Simulation summary

The Sc_Hf–In_Hf center in baddeleyite-type hafnium dioxide (charge -1, spin 1/2, about C1 symmetry, nucleus: O with 1 Hf at 2.10 Å, 1 Sc at 2.10 Å, 1 In at 2.40 Å and 1 O at 2.40 Å, with the most spin) was studied in HSE06 (remark: a lower, rearranged state exists), where its p-orbital spin population in the atom's PAW sphere equals 0.589 electrons.